Simulation summary

Q: What does r2SCAN+rVV10 with HSE06 band edges give for Pb on Bi's site in BiInTeS2 (space group P21/m) (in the growth that favours it most)?
A: The defect formation energy at the valence band maximum (q = +3) is -1.20 eV, the defect formation energy at the valence band maximum (q = +2) is -0.32 eV, the defect formation energy at the valence band maximum (q = +1) is 0.09 eV, the defect formation energy at the valence band maximum (q = 0) is 0.69 eV and the defect formation energy at the valence band maximum (q = -1) is 1.03 eV.

Task: estimate the r2SCAN result for a (110)-oriented surface of orthorhombic gadolinium orthogallate (GdGaO3) (space group Pnma) (O-terminated, with half a plane of O and Gd beneath, from the bulk band edges).
Answer: electron affinity (EA) 2.4 eV

Q: What does r2SCAN with HSE06 band edges give for chalcopyrite SnMgP2?
A: The p-type doping limit above the VBM is 0.63 eV and the E_C − E_F at the n-type dopability limit is 0.15 eV.

Q: What does HSE06 give for Sc2CF2 (space group R-3m)?
A: The theoretical energy band gap of an isolated layer is 1.89 eV.